Simulation summary

Formula	Symmetry	System	Functional	Remark	Result
RaO	Fm-3m	(110) surface, 4.0 Å film	SCAN+rVV10	-	VBM depth below vacuum 3.10 eV
CuAl2O4	Fddd	Ge substituting for Cu, 1 in 4	DFT-HSE06	doubtful: the cells may differ in a second way, such as a distortion that only some of them made, so their differences needn't come from the stated change	substitutional energy -0.85 eV
TaV5W6	-	(001) film, approximately 13 Å thick, {110} in cubic notation, with hafnium replacing the outermost vanadium	DFT-HSE06	-	density of states within about 0.2 eV of the Fermi energy 0.654 states/eV per atom
MgCdSeTe	Cc	(010) facet, thickness t = 13.2 Å	DFT-HSE06	-	average nearest-neighbor distance 2.630 Å; distance between the top and bottom atomic planes of the slab 11.68 Å; minimum atomic pair distance r_min 2.513 Å
TaMoRuCo4Rh	Amm2	-	HISS+SOC	-	density of states within about 0.4 eV of the Fermi energy 0.380 states/eV per atom
Ra2PbTeO6	Fm-3m	(110) facet, thickness t = 12.3 Å	DFT-r2SCAN	doubtful: the cell isn't fully relaxed	computed Eg 2.29 eV
ScAu2Zn	Fm-3m	(110) facet, thickness t = 6.9 Å	optPBE-vdW	-	density of states within about 0.2 eV of the Fermi energy 0.533 states/eV per atom
BaSrTe2	R3m	-	PBEsol+D3(BJ)	-	hole effective mass (harmonic mean over directions) 0.341 m₀
CsKMg2As2	P4mm	-	DFT (LDA)	-	computed Eg 0.84 eV
NiAgCu5	R3m	(11-20) surface, 6.5 Å film	DFT-PBEsol	-	net magnetic moment μ 0.05 Bohr magnetons per atom
Mg2AgF5	Cmcm	substitutional O on the F site (site 3 of 3), 1 out of 30	DFT-PBEsol	-	net magnetic moment of the simulation cell (spin only) 1 μ_B; maximum local spin moment 0.278 μ_B
HfPdGe	Pnma	-	HISS+SOC	-	computed Eg 0.00 eV
ordered Hg0.5Zn0.5Te	Pna21	(100) facet, thickness t = 11.5 Å	vdW-DF-C09	-	CBM depth below vacuum 4.08 eV
CeSb	Fm-3m	(001) surface, 9.4 Å film	DFT-PBEsol	-	WF 3.60 eV
InAlBP3	P3m1	-	DFT-r2SCAN	-	mean atomic volume 19.2 Å3/atom
Cr2Ti2NbN5	I4mm	neutral Ti vacancy (site 1 of 2), 50-atom cell	DFT-PBEsol	not the ground state	density of states within about 0.4 eV of the Fermi energy 0.466 states/eV per atom; spin polarization around the Fermi energy 15.83 %; maximum local spin moment 2.061 μ_B